Al3GaBAs5 [R3m], Zn dopant on a Ga site, 1 of 4 replaced by LDA => calculated gap between filled and empty levels 0.000 eV
SnAg5 [Cmmm] by HSE12 => density of states within about 0.2 eV of the Fermi level 0.219 states/eV per atom